## the third transition state in the aqueous cleavage of the Si-O bond of Si(OH)3-OSi(OH)F2 (a cluster model of SiO2) by acid hydrolysis with H3O⁺, 3 further explicit waters, etchant at 1 mol/L, associative path; at this point: Si-O breaks and H transfer
ωB97M-V/SMD//B3LYP-D4 results
Wiberg bond index of the Si–O bond to the leaving group: 0.24
IAO partial charge of the central Si: 1.92 e
q_IAO(leaving O): -0.88 e

## decomposition of surface-bound (CH₃)₃CNH to surface-bound (CH₃)₃CN and hydrogen adatom on W(110)
rev-vdW-DF2 results
remark: not checked against measurements
energy change of the surface reaction, each species adsorbed on its own: -1.23 eV

## am-HfO₂ with a surface OH concentration of 6.7 per nm², C atom (in CH2O; bonded to 2 H and O, and to O of the surface) of reacted HCHO (turned into CH3O2 (with OH from the slab, on Hf)), adsorbate coverage of 0.84 per nm²
r²SCAN ΔSCF on r²SCAN+rVV10 geometries results
remark: its lab check passed, but had no case like this; one small patch, and a learned potential made the glass; other products may be lower
C 1s XPS peak position on a binding-energy scale zeroed at the adsorbate-free surface's vacuum level and calibrated with one measured line: 291.93 eV

## aluminum nitride, Cl-for-N substitution (Cl_N), charge +2, atom: Al with 3 N at 1.82 to 1.83 Å and 1 Cl at 2.29 Å, 2.3 Å from the defect
r²SCAN results
net Bader charge on Al in the ground state: 2.38 e
change in Al Bader charge relative to the perfect crystal: -0.02 e

## F on O's site in amorphous InGaZnO4, charge +1, as a fluoride ion, with F bonded to Ga at 1.85 Å, Zn at 2.03 Å
r²SCAN results
remark: a learned potential made the glass
largest harmonic vibrational wavenumber with only the defect atoms free to move: 469 cm⁻¹
atoms-in-molecules (AIM) charge on that fluorine atom: -0.77 e

## O on an outer site of N in free-standing monolayer WSi2N4
r²SCAN+rVV10 + spin-orbit coupling results
remark: one charge is never the lowest in HSE06 (negative U); such values missed their lab check
(0/1+) CTL above the VBM: 1.73 eV
(0/1+) CTL below the CBM: 0.49 eV
(+1/0) charge transition level relative to the vacuum level: -3.48 eV
(1-/0) CTL above the VBM: 1.66 eV
(1-/0) CTL below the CBM: 0.57 eV
(0/-1) charge transition level relative to the vacuum level: -3.56 eV

## amorphous In-Ga-Zn-O (In:Ga:Zn = 5:1:6), Ga atom (neighbours O at 1.81, 1.87, 1.93 and 1.98 Å; H at 1.83 Å; nearest metal In at 3.01 Å; 1.83 Å from the defect) at an O vacancy holding one H (charge +1; as H on metal; the missing O was bonded to 1 In, 1 Ga and 2 Zn; nearest metals Ga at 1.8 Å, Zn at 2.0 Å, In at 2.1 Å, Zn at 2.7 Å and Zn at 3.0 Å)
r²SCAN results
remark: such values missed their lab check; a learned potential made the glass
⁷¹Ga QCC (C_Q): 15.5 MHz
quadrupolar asymmetry parameter η_Q: 0.76

## pair of neutral Be and Ar atoms in vacuum, lowest state found, referenced to the free atoms
scalar-relativistic CCSD(T) results
remark: not checked against measurements
pair potential V(r) at r = 1.3 Å: 8.723 eV
pair potential V(r) at r = 1.4 Å: 6.044 eV
pair potential V(r) at r = 1.5 Å: 4.327 eV
pair potential V(r) at r = 1.6 Å: 3.214 eV
pair potential V(r) at r = 1.8 Å: 1.961 eV
pair potential V(r) at r = 2 Å: 1.303 eV

## 4H-silicon carbide, Ta in an interstitial position (Taᵢ), net magnetization 0 μB (q = +1), 1 μB (q = 0)
HISS results
remark: a lower electronic state was found; such values missed their lab check
emission FWHM at 0 K for electron capture in charge state +1: 0.26 eV
emission FWHM at 0 K for hole capture in charge state 0: 0.31 eV

## gaseous WCl5, name: tungsten pentachloride
binary-encounter-Bethe (BEB) theory on Hartree-Fock orbitals with an ωB97M-V threshold results
remark: not checked against measurements; Hartree-Fock's electronic state may differ from DFT's
peak value of the total electron ionisation cross-section Q_ion: 18.4 Å²
electron energy E_max at peak ionization cross section: 74 eV

## (001)-oriented ferroelectric PbTiO₃ film (P4mm) sandwiched between short-circuited TiN(001) electrodes, 17 cation planes thick, ending in TiO2, rock-salt TiN strained to fit the film, abrupt single-domain model, at the interface that the polarization points away from
r²SCAN+rVV10 results
remark: not checked against measurements; the electrode is strained by up to 8.1%
interface distance d from the film's terminal cations to the electrode's first atomic layer: 2.40 Å
vertical buckling in the electrode's terminating layer at the interface: 0.28 Å
net charge of the nearer electrode half by Bader partitioning, normalised to interface area: 3.47 e/nm²
average net charge on the film's outermost oxygen atoms from Bader analysis: -1.24 e
maximum protrusion of film oxygen beyond the film's outermost cations: 0.35 Å

## bare Cu(111), reaction HfCp(NMe2)3 → C11H22HfN3* + H* (by C-H scission; HfCp(NMe2)3 = (cyclopentadienyl)tris(dimethylamido)hafnium) at a full inhibitor layer of 1,3-dimethylimidazol-2-ylidene (bound by IMe → C5H7N2* + ½ H2; 3.4 per nm²), 1.48 nm² cell
r²SCAN+rVV10 results
remark: not checked against measurements; a product has no bond to the surface, and might desorb; the inhibitors move aside, over an unknown barrier
ΔE_rxn (separated reactants → adsorbed products): 0.43 eV

## the reaction Ni(Cp)* → Ni* + (Cp)* on Ni-terminated δ-Ni2Si(100) (axes b < a < c)
rev-vdW-DF2 results
remark: this method puts whole depositions too far uphill
energy change of the surface reaction, each species adsorbed on its own: 0.34 eV

## the gas-phase reaction HN(CH3)2 + Si(OH)3(Si(OH)3) → SiH(OH)3 + Si(OH)3(N(CH3)2), second reactant: a molecular model of an oxygen vacancy, which is an Si-Si bond; surface modeled: silica
r²SCAN-D4//ωB97X-D3(BJ) results
remark: not checked against measurements
298 K enthalpy of the transition structure for elementary step 1 of 2 on the singlet PES relative to infinitely separated reactants: 52.9 kJ mol⁻¹

## amorphous Ga-Zn oxide (Ga:Zn = 1:2), Zn atom (bonded to 4 O; 3.92 Å from the defect) at interstitial H (charge +1; as a hydroxyl; nearest metals Ga at 2.4 Å, Zn at 2.5 Å, Zn at 2.6 Å, Ga at 2.8 Å and Zn at 3.1 Å)
r²SCAN results
remark: not checked against measurements; a learned potential made the glass; without the cell's charged background, about 0.2 eV higher per unit of positive charge; with the core hole its sign may differ
initial-state Zn 1s core-level shift (CLS) from the mean Zn binding energy in the defect-free film: 0.11 eV
initial-state contribution to the Zn 1s binding energy shift, referenced to the same atom with no defect present: 0.06 eV

## Nb on Mo's site beside O on S's site in free-standing monolayer 2H-MoS2
r²SCAN+rVV10 results
remark: such values missed their lab check
(0/1+) CTL above the VBM: -0.23 eV
(0/1+) CTL below the CBM: 2.00 eV
(+1/0) charge transition level relative to the vacuum level: -6.39 eV
(1-/0) CTL above the VBM: 0.64 eV
(1-/0) CTL below the CBM: 1.13 eV
(0/-1) charge transition level relative to the vacuum level: -5.52 eV

## the gas-phase dissociation CrOF3 → CrF3 + O
r²SCAN-D4//ωB97X-D3(BJ) results
remark: not checked against measurements
bond cleavage energy at 0 K: 4.64 eV

## anatase-phase TiO₂(101) slab, bare at the start, after O → 2 Cl replacement at 1.7 O sites per nm², 1.16 nm² supercell
rev-vdW-DF2//r²SCAN+rVV10 results
change in the vacuum level from the unmodified surface, with potentials aligned deep in the slab: 0.73 eV

## amorphous In-Ga-Zn-O (In:Ga:Zn = 1:1:2), O atom (neighbours Ga at 1.80 Å (which has 4 O), Ga at 1.96 Å (6 O), In at 2.09 Å (5 O)), quenched, defect-free, sample ID 2, 1 eV broadening applied, energy calibrant: measured ZnO peak
LAK with a full core hole on r²SCAN geometries results
remark: such values missed their lab check; a learned potential made the glass
O K-edge absorption onset at a cross section of 0.25 Mb: 532.02 eV
centroid energy of the O K-edge absorption spectrum between 528 and 548 eV: 538.94 eV
X-ray absorption peak energy E_p (O K edge, 1st of 3 peaks): 535.7 eV
O K-edge NEXAFS peak energy (2nd peak out of 3): 540.3 eV
position of the 3rd of 3 oxygen K-edge X-ray absorption peaks: 546.2 eV

## aqueous-phase attack of the HF₂⁻ ion that cleaves the Si–N bond of Si(NH₂)(OH)₂-NH₂ (a cluster representing silicon nitride), 3 extra explicit H2O, [etchant] = 1 M, associative pathway
DLPNO-CCSD(T)/CBS//B3LYP-D4 plus ωB97M-V/SMD solvation results
remark: this method missed its lab check
Gibbs free energy of association of the separated reactants into the reactant complex at 25 °C: 11.1 kJ mol⁻¹
Gibbs free energy of the first transition state (Si-F bond formation) relative to the separated reactants at 25 °C: 44.6 kJ mol⁻¹
Gibbs energy change from the separated reactants to the first intermediate (adduct) at 25 °C: -28.1 kJ mol⁻¹
second-intermediate free energy referenced to the free reactants (adduct, 25 °C): -38.2 kJ mol⁻¹
ΔG‡(TS2) with respect to the separated reactants for Si–N bond scission at 25 °C: -20.9 kJ mol⁻¹
free energy of the product complex with respect to the isolated reactants at 25 °C: -60.5 kJ mol⁻¹

## reaction of adsorbed NH₃ with adsorbed Cl to form adsorbed NH₂ and adsorbed HCl on the Si-terminated (111) facet of CoSi₂
RPBE//rev-vdW-DF2 results
remark: a lower minimum lies just before the saddle
transition-state energy relative to the separately adsorbed reactants: 0.95 eV

## surface reaction CH₂C(C)C(C)CO_ads → CH₂C(C)CC_ads + CO_ads over Ru(0001)
rev-vdW-DF2 results
remark: not checked against measurements
energy change of the surface reaction, each species adsorbed on its own: -0.51 eV

## Ta-doped rutile TiO₂ (4 Ta on Ti sites and 1 Ti vacancy per 16 formula units), lowest-energy configuration in the search, zero-stress geometry, symmetry C2, a ≤ b along the parent rutile axes
PBEsol results
remark: not checked against measurements; the rutile cell can't hold a distortion that may lower it
unit-cell dimension a: 4.653 Å
length of lattice vector b: 4.653 Å
c lattice parameter: 2.961 Å
V_cell/Z: 32.05 Å3
maximum deviation from 90° of the angles between lattice vectors: 0.4 degrees

## germanium, substitutional Bi (Bi_Ge), +1 charge state, lattice parameters fixed at experimental values
r²SCAN results
avg. Bader charge (4 Ge sites, 2.7 Å from defect center): -0.01 e
avg. Bader charge (11 Ge sites, 4.1 Å from defect center): 0.01 e

## gas-phase dissociative ionization e⁻ + InH2Ph → InH2⁺ + Ph + 2 e⁻
B2GP-PLYP-D3(BJ)//ωB97X-D3(BJ) results
remark: not checked against measurements
thermochemical reaction threshold ΔE(0 K): 9.93 eV

## gas-phase dissociation Rh(CO)(PMe3) → Rh(CO) + PMe3
ωB97M-V//ωB97X-D3(BJ) results
remark: not checked against measurements
bond cleavage energy at 0 K: 1.70 eV

## clean Cu(111) surface versus an a-SiO₂ surface with 4.1 OH groups per nm², initial uptake of tetrakis(tert-butoxo)hafnium after the inhibitor butylphosphonic acid (100 Pa; a layer with a one-molecule gap in each cell wherever it stays), p_precursor = 10 Pa
transition-state theory on r²SCAN+rVV10 (no better than guessing on published processes) results
remark: this method missed its lab check on sticking probabilities; first steps on ideal surfaces, not a film's selectivity; one patch of a glass that a learned potential made; the limits are for a further step that takes 1 s or no time; the slab has a lower form; this approach missed its lab check on selectivity; uptake on Cu(111) is rough; uptake on SiO2 may be too high
lower limit of log10 of the uptake-rate ratio Cu(111)/SiO₂ at 150 °C: -39.5
lower limit of log10 of the uptake-rate ratio Cu(111)/SiO₂ at 250 °C: -33.7
lower limit of log10 of the uptake-rate ratio Cu(111)/SiO₂ at 350 °C: -29.8
upper end of the range of log10(rate on Cu(111) / rate on SiO₂) for uptake at 150 °C: -34.2
upper end of the range of log10(rate on Cu(111) / rate on SiO₂) for uptake at 250 °C: -29.3
upper end of the range of log10(rate on Cu(111) / rate on SiO₂) for uptake at 350 °C: -25.9

## bare, unpassivated (110) NiAl, Al atom (bonded to 3 C, and to 2 Ni and Al of the surface) of intact adsorbed AlEt3, adsorbate coverage of 1.08 per nm²
PBEsol ΔSCF on r²SCAN+rVV10 geometries results
remark: not checked against measurements
core-level Al 2p3/2 binding-energy shift (relative to Al bonded to 3 C in gaseous AlEt3, after adding the adsorbate-free surface's work function): -1.75 eV

## bare, unpassivated (110) RuAl, C atom (in C12H13Ru; bonded to 2 C and Ru, and to Ru of the surface) of reacted (benzene)(1,3-cyclohexadiene)ruthenium (split into C12H13Ru (on Al and Ru) and H (on Ru)), adsorbate coverage of 1.00 per nm²
PBEsol ΔSCF on r²SCAN+rVV10 geometries results
remark: not checked against measurements; other products may be lower
core-level C 1s binding-energy shift (relative to C bonded to H, 2 C and Ru in gaseous Ru(C6H6)(chd), 1.42, 1.43 and 2.13 Å from its heavy neighbours, after adding the adsorbate-free surface's work function): -0.68 eV

## regular Si-O bond near the interface of SiO2 on Si(001), 0.7 Å into the amorphous SiO2 from interface 1, total charge 0, reaction: among the atoms of Si-O + H2, a step that breaks H-H and forms Si-H and O-H
r²SCAN+rVV10 + transition-state theory with a kT/h prefactor results
remark: one path at one site in one model; a more direct path may be much lower; not checked against measurements
log10 of the ZPE-corrected forward rate constant in s⁻¹ at 125 °C: -16.4
log10 of the ZPE-corrected forward rate constant in s⁻¹ at 400 °C: -4.2
decadic logarithm of the ZPVE-corrected rate constant of the reverse reaction in s⁻¹ at 125 °C: 7.4
decadic logarithm of the ZPVE-corrected rate constant of the reverse reaction in s⁻¹ at 400 °C: 9.9

## amorphous SiO₂ surface model (OH coverage = 4.1 nm⁻²), band of the rock of CH3 bonded to N (the lower in wavenumber of 2 such; 4 modes per cell) at the reacting site after the step O-H* + Hf(NEtMe)4 → O-Hf(NEtMe)3* + HNEtMe, 1.5 nm² surface cell
r²SCAN+rVV10 results
remark: one small patch, and a learned potential made the glass; the product may have lower forms
band composition (share of the assigned motion): 52 %

## gas-phase abstraction Ru(EtCp)(dmpd) + CH3 → Ru(cyclo[C(CHCH3)CHCHCHCH])(dmpd) + CH4, dmpd: 2,4-dimethylpentadienyl
transition-state theory with Eckart tunneling on PW6B95-D3(BJ)//ωB97X-D3(BJ) results
remark: not checked against measurements
log10(k_∞/cm³ molecule⁻¹ s⁻¹) at 100 °C: -16.8
log10(k_∞/cm³ molecule⁻¹ s⁻¹) at 200 °C: -16.2
log10(k_∞/cm³ molecule⁻¹ s⁻¹) at 300 °C: -15.7
log10(k_∞/cm³ molecule⁻¹ s⁻¹) at 400 °C: -15.3